{"compound": "InGaZnO4", "space_group": "P2/m, No. 10", "system": "Si-vacancy pair (Si_Ga–V_In), cation-ordered, 6-fold O-coordinated In site at a mean 2.19 Å, total moment 1 μB (charge +1) and 2 μB (charge 0), metastable at charges +1 and 0", "method": "HISS", "remark": "the same atoms are lower as another defect; may be a broken-symmetry spin state; one charge is never the lowest (negative U); such values missed their lab check", "effective mode energy in charge state +1, one-dimensional +1/0 configuration coordinate [meV]": 21, "lattice relaxation energy in charge state 0, starting from the relaxed structure of charge state +1 [eV]": 1.23, "dimensionless Huang–Rhys coupling constant S for the defect relaxing in charge state 0 from its charge +1 geometry": 39, "effective mode energy in charge state 0, one-dimensional +1/0 configuration coordinate [meV]": 27, "emission linewidth at 0 K for electron capture by the +1 charge state [eV]": 0.50}
{"compound": "ferroelectric orthorhombic HfO2", "system": "Hf-site Sc (Sc_Hf), M_tot = 2 μ_B at q = +1, M_tot = 1 μ_B at q = 0", "method": "DD-r²SCAN", "remark": "the same atoms are lower as another defect; such values missed their lab check", "effective mode energy in charge state +1, one-dimensional +1/0 configuration coordinate [meV]": 27, "lattice relaxation energy in charge state 0, starting from the relaxed structure of charge state +1 [eV]": 1.34, "dimensionless Huang–Rhys coupling constant S for the defect relaxing in charge state 0 from its charge +1 geometry": 39, "effective mode energy in charge state 0, one-dimensional +1/0 configuration coordinate [meV]": 29, "emission linewidth at 0 K for electron capture by the +1 charge state [eV]": 0.53}
{"compound": "zinc-blende ZnSe", "space_group": "F-43m", "system": "vacancy of Zn, net spin 1 μB at charge +1 and 0 μB at charge 0", "method": "DFT-HSE06", "remark": "the same atoms are lower as another defect; such values missed their lab check", "effective mode energy in charge state +1, one-dimensional +1/0 configuration coordinate [meV]": 10, "lattice relaxation energy in charge state 0, starting from the relaxed structure of charge state +1 [eV]": 0.32, "dimensionless Huang–Rhys coupling constant S for the defect relaxing in charge state 0 from its charge +1 geometry": 22, "effective mode energy in charge state 0, one-dimensional +1/0 configuration coordinate [meV]": 13, "emission linewidth at 0 K for electron capture by the +1 charge state [eV]": 0.19}
{"compound": "HfSiO4", "space_group": "I41/amd", "system": "La on Hf's site, net spin 1 μB at charge 0 and 0 μB at charge -1", "method": "DFT-r2SCAN", "remark": "less sure for a partly filled level; such values missed their lab check", "effective mode energy in charge state 0, one-dimensional 0/-1 configuration coordinate [meV]": 33, "lattice relaxation energy in charge state -1, starting from the relaxed structure of charge state 0 [eV]": 0.36, "dimensionless Huang–Rhys coupling constant S for the defect relaxing in charge state -1 from its charge 0 geometry": 4.7, "effective mode energy in charge state -1, one-dimensional 0/-1 configuration coordinate [meV]": 41, "emission linewidth at 0 K for electron capture by the 0 charge state [eV]": 0.42}
{"compound": "rutile SnO2", "space_group": "P42/mnm", "system": "Ga on Sn's site, net spin 2 μB at charge +1 and 1 μB at charge 0, in a metastable form at charge 0", "method": "DD-r²SCAN", "remark": "such values missed their lab check", "effective mode energy in charge state +1, one-dimensional +1/0 configuration coordinate [meV]": 27, "lattice relaxation energy in charge state 0, starting from the relaxed structure of charge state +1 [eV]": 1.42, "dimensionless Huang–Rhys coupling constant S for the defect relaxing in charge state 0 from its charge +1 geometry": 41, "effective mode energy in charge state 0, one-dimensional +1/0 configuration coordinate [meV]": 30, "emission linewidth at 0 K for electron capture by the +1 charge state [eV]": 0.54}
{"compound": "β-Ga2O3", "space_group": "C2/m", "system": "Br on O's site, on the O site with 3 Ga neighbours at a mean 1.91 Å, net spin 1 μB at charge +2 and 0 μB at charge +1", "method": "DD-r²SCAN", "remark": "one charge is never the lowest (negative U); such values missed their lab check", "effective mode energy in charge state +2, one-dimensional +2/+1 configuration coordinate [meV]": 28, "lattice relaxation energy in charge state +1, starting from the relaxed structure of charge state +2 [eV]": 1.46, "dimensionless Huang–Rhys coupling constant S for the defect relaxing in charge state +1 from its charge +2 geometry": 38, "effective mode energy in charge state +1, one-dimensional +2/+1 configuration coordinate [meV]": 33, "emission linewidth at 0 K for electron capture by the +2 charge state [eV]": 0.57}